Computed values

We ran r²SCAN on B2Cd7Ti2 (space group P-6m2, no. 187) and found that its density is 7.83 g/cm³, its energy above competing phases is 10 meV/atom, its cohesive energy is 2.97 eV/atom and its states at Fermi level is 0.36 per eV per atom. We ran r²SCAN on La2S5Sn (space group Pbam, no. 55) and found that its density is 5.07 g/cm³, its energy above competing phases is -12 meV/atom and its cohesive energy is 5.02 eV/atom.